First-principles data

Crystal, Symmetry, System, Functional, Remark, Result
cubic PbZrO₃, "Pm3̄m, cubic", -, TASK, -, mean electron effective mass 0.33 m_e
Pt₂LiZn, "P4/mmm, tetragonal", -, PET-OMAD-S (machine-learned potential), without LO-TO splitting, highest zone-center phonon frequency 461 cm-1
V₆GaSi, "Pm3̄, cubic", (001) in-plane biaxial strain of -4.5%, LAK, -, volume 12.9 Å³/atom
CoAg₂Al, "P3m1, trigonal", spin-paired calculation, PBEsol, -, density of states within about 0.4 eV of the Fermi level 0.764 states/eV per atom
LuNbO₄, "P4̄m2, tetragonal", P = 7.5 GPa, r2SCAN, -, volume 10.8 Å³/atom
RbCaHfNbO₆, "F4̄3m, cubic", same cell size and shape as KCaHfNbO₆, HSE06, -, calculated smallest direct gap 3.910 eV
Sr2HfSnO6, C2/m, "+2% biaxial strain in the (001) plane, other dimensions held", AM05, -, "energy relative to the unstrained cell 11.21 meV/atom; mean in-plane stress, positive in tension 6.764 GPa"
V₂TaNbO₈, "Imm2, orthorhombic", uniaxially strained by -0.8% along [010], PBE, -, longest distance from V to its first shell of neighbours 2.043 Å; mean transverse strain 0.149 %